{"compound": "amorphous SiO2 slab terminated with 2.1 O-Si(CH3)3 and 2.1 OH per nm² of surface", "system": "band of the antisymmetric Si-O stretch of O bonded to two Si (the 3rd highest in wavenumber of 3 such; one mode per cell), in-plane cell area of 1.5 nm²", "method": "rev-vdW-DF2", "remark": "one small patch, and a learned potential made the glass", "bond length averaged over the stretching bonds [Å]": 1.648}
{"compound": "otherwise hydrogen-saturated 2×1 silicon (001) surface", "system": "band of the Ge-O stretch of OH bonded to Ge (one mode per cell) at the reacting site after the step H2O(g) → OH* + H* (at the two atoms of one dimer (bare Ge and bare Ge)), in-plane cell area of 2.4 nm²", "method": "rev-vdW-DF2", "remark": "the product may have lower forms", "bond length averaged over the stretching bonds [Å]": 1.823}